Simulation summary

compound	symmetry	case	theory	remark	density of states within about 0.4 eV of the Fermi level [states/eV per atom]
Zr4CuC2N	R-3m	neutral C vacancy, 32-atom cell	DFT-r2SCAN	doubtful: the cells may differ in a second way, such as a distortion that only some of them made, so their differences needn't come from the stated change	0.468